First-principles data

We ran DFT (r2SCAN) on a N1 Nb1 O1 Sr1(21-30) slab (P63mc) and found that its E_vac − EF is 2.5 eV.
When a K1 La2 Te3(0001) slab (P63/mmc) is calculated with DFT-PBEsol, the E_vac − EF is 1.2 eV.
We ran r2SCAN+rVV10 on the (101) surface of LiBN (Immm) and found that its E_vac − EF is 2.5 eV.
When a C5 Ce2 Ta4(001) slab (C2/m) is calculated with DFT (r2SCAN), the E_vac − EF is 2.5 eV.
We ran DFT (r2SCAN) on an Al1 Fe1(210) slab (P21/m) and found that its E_vac − EF is 4.6 eV.
When a Ni7 Sn6 Zr6(001) slab (C222) is calculated with DFT (r2SCAN), the E_vac − EF is 3.8 eV.
We ran DFT (r2SCAN) on a Co2 P1 Si1(011) slab (P21/c) (no spin) and found that its E_vac − EF is 5.2 eV.
We ran DFT (r2SCAN) on a Cu1 Ga2 Ir1(110) slab (P4/mmm) and found that its E_vac − EF is 4.8 eV.
We ran DFT (r2SCAN) on a Ti2 W1(0001) slab (P-3m1) and found that its E_vac − EF is 3.4 eV.
We ran DFT (r2SCAN) on an In1 Pt1(201) slab (P213) and found that its E_vac − EF is 4.4 eV.
When a Hf1 Sb2(110) slab (P4/nmm) is calculated with r2SCAN+rVV10, the E_vac − EF is 4.6 eV.
We ran DFT (r2SCAN) on a Ge2 Si1 V1 W4(211) slab (I4/mcm) and found that its E_vac − EF is 4.6 eV.